Simulation summary

When magnesium zinc telluride (Mg3ZnTe4) (#121) is calculated with r2SCAN+rVV10 with independent particles and G0W0's gap, where absorption reaches 1 per μm, the photon energy at which the absorption coefficient reaches 1 μm⁻¹ is 3.69 eV.
We ran r2SCAN on a (01-15) slab of La-Mg-Al compound La2Mg2Al15 (#166) and found that its surface energy γ is 0.9 J m⁻².
We ran r2SCAN on Ti4CN2 (#63) and found that its K_0 is 250 GPa.
When aluminum tin oxide (Al2Sn4O11) (#2) is calculated with r2SCAN+rVV10, the mass per unit volume is 5.56 g cm⁻³, the energy relative to the most stable decomposition products is 138 meV per atom and the crystal binding energy relative to isolated atoms is 5.33 eV per atom.